Calculations on calcium incorporated on the zinc sublattice (Ca(Zn)) in ordered Mg₀.₂₅Zn₀.₇₅Se (space group P4̄3m) (ordered alloy, chemical potentials referenced to the elemental phases) with r²SCAN with HSE06 band edges (remark: not converged with the cell's size; not checked against measurements) yield a formation energy with Fermi level in mid gap of -1.81 eV and a most stable charge with Fermi level in mid gap of 0.00 e.
Calculations on the reaction Ir(CH2CHCH2)3* → Ir(CH2CHCH2)2* + CH2CHCH2* on Ir(100) with rev-vdW-DF2 (remark: this method puts whole depositions too far uphill) yield a reaction energy (each species adsorbed separately) of -4.16 eV.